Simulation summary

Task: estimate the r²SCAN result for Au2B4Hf2Ti (Immm).
Answer: density 12.73 g/cm³, energy above competing phases 97 meV/atom, cohesive energy 6.28 eV/atom and states at Fermi level 0.13 per eV per atom

Task: estimate the r²SCAN+rVV10 result for CdCsLiSe2(103) (I-4m2) (remark: may be polar).
Answer: surface energy 0.43 J/m²

Q: What does r²SCAN give for a neutral missing Al atom (v(Al)) in Al3C5Zr3 (P63/mmc)?
A: The change of the net moment by a vacancy is 0.00 μB.

Q: What does r²SCAN give for KLi3Mg4O48Si16V4 (P-1)?
A: The density is 2.78 g/cm³, the energy above competing phases is 20 meV/atom and the cohesive energy is 6.08 eV/atom.

Task: estimate the r²SCAN result for OsTa4 (I4/m).
Answer: volume 17.1 Å³ per atom

Task: estimate the r²SCAN+rVV10 result for O5V2 (P4/n).
Answer: shear modulus 38 GPa and Young's modulus 86 GPa

Task: estimate the r²SCAN result for Zr2SnO5 (P21/c).
Answer: energy of formation -3.13 eV per atom

Task: estimate the r²SCAN result for Al3Hf9Li3Ni3Pd5PtSn6 (Cm).
Answer: Young's modulus 188 GPa

Task: estimate the r²SCAN result for Ni11Th2Zn6 (R-3m).
Answer: net moment 0.00 μB per atom

Q: What does r²SCAN+rVV10 give for AlCaTbTe4(121) (Pnma) (remark: 4f levels left out)?
A: The ionization potential is 5.13 eV.

Q: What does DD-r²SCANH with spin-orbit coupling give for Ba7Cl2F12 (P-6)?
A: The calculated band gap is 9.74 eV.

Task: estimate the r²SCAN result for the (211) surface of TiSb2 (I4/mcm).
Answer: work function 4.42 eV

Task: estimate the GGA-PBEsol result for AlTcTi2 (Pmma).
Answer: volume 15.1 Å³ per atom

Task: estimate the r²SCAN result for Si2ThY(001) (C2/c) (remark: on (001), next to Si, Th and Y).
Answer: barrier to splitting adsorbed N2 in r2SCAN 0.38 eV and energy of N2's fragments side by side in r2SCAN -3.02 eV

Q: What does r²SCAN give for CuAu-ordered InAlAs2 (P-4m2)?
A: The binding energy of a hydrogen-like donor is 7.8 meV, the orbital radius of a hydrogen-like donor is 74.4 Å and the static permittivity that screens a point charge is 12.4.

Q: What does r²SCAN+rVV10 give for the (114) surface of CaInTe2 (P4/mmm)?
A: The work function is 4.13 eV.